Calculated properties

Crystal & Symmetry & Case & Theory & Remark & WF [eV] \\
\hline
Ta10W & C2/m & (100) surface, 17.5 Å film & HSE06 & - & 3.5 \\
HfZrCN(100) surface & I-4m2 & d$_{slab}$ = 4.6 Å & r2SCAN & - & 2.4 \\
TiRhP & P-62m & (10-10) surface, 21.5 Å film & HSE06 & - & 3.7 \\
Y2Mo2Ge2C & - & (100) film, about 9 Å thick (on the ordered crystal's own axes), with Nb for the outermost Mo & PBEsol & - & 3.4 \\
Au$_4$Al(001) surface & P2$_1$3 & d$_{slab}$ = 13.8 Å & HSE06 & - & 4.8 \\
Ti$_3$RuZn$_2$ & - & (101) film, approximately 9 Å thick, {310} in cubic notation, with zirconium replacing the outermost titanium & r2SCAN & doubtful & 3.6 \\
Zr$_3$Fe$_2$Cu(110) surface & P4/mmm & d$_{slab}$ = 8.8 Å & r2SCAN+rVV10 & - & 4.1 \\
Mo2Zn & P-3m1 & (10-10) surface, 7.7 Å film & LDA & - & 4.3 \\